DFT results

[CHGNet 0.3.0 (machine-learned potential)] fcc titanium(001), t_film = 6.1 Å: surface energy = 0.79 J/m2 [lab value: Ti (P63/mmc): mean surface energy 1.7 J/m²]